DFT results

r2SCAN+U+rVV10 run on Cs2GaTiCl6 [No. 71] finished: volume = 29.3 Å³/atom
r2SCAN run on Rh2SnAs [No. 31] finished: volume = 16.9 Å³/atom
r2SCAN run on Y5In3 [No. 193] finished: volume = 29.4 Å³/atom
r2SCAN+rVV10 run on PdPt4Te8 [R-3m] finished: volume = 26.1 Å³/atom
r2SCAN+rVV10 run on C7H8IN [No. 19] finished: volume = 10.7 Å³/atom
r2SCAN run on Mn2FeIrP2 [Pmc21] finished: volume = 12.9 Å³/atom
r2SCAN run on Na2CeCu2Se4 [No. 12] finished: volume = 22.7 Å³/atom
r2SCAN+U run on CdInCrO4 [Imma] finished: volume = 12.6 Å³/atom